First-principles data

Formula, Symmetry, System, Functional, Remark, Electron affinity [eV], experimental value
GaAlN2, Pmn21, "(100) surface, 7.9 Å film", DFT (LDA), -, 3.80, -
AlCu2InO4, #164, "(10-10) facet, 13.5 Å thick film", HSE06+D4, -, 4.08, -
Bi2Te2Se, -, sheet, revPBE, -, 4.37, -
MnS2, #2, "two-dimensional (2D) nanosheet, 1L", LDA+U, -, 5.41, -
Ge2IBr3, -, sheet, DFT-PBE, -, 3.98, -
PtSnTe4, #74, "(110) facet, 11.4 Å thick film", DFT (r2SCAN), -, 4.80, -
ordered PtSe1.5Te0.5, #156, "two-dimensional (2D) nanosheet, 1L", PBE+D3(BJ), doubtful, 4.91, -
Li2ClBr, P4/mmm, "(110) surface, 16.0 Å film", TPSS, -, 1.33, -
OZn, -, "(10-10) facet, 5.6 Å thick film", DFT-PBEsol, -, 4.61, "electron affinity 4.6 eV (single crystal, (10-10) face, sputtered and annealed, extrapolated to time zero after annealing, ARUPS)"
PbFCl-type BaClH, -, "(100) facet, 4.4 Å thick film", rSCAN, -, 1.53, -
In3Ga2P3As2, Imm2, "(100) surface, 6.2 Å film", RPBE, -, 4.43, -
ordered HfS1.5Se0.5, -, two-dimensional (2D) nanosheet, DFT-PBEsol, -, 5.13, -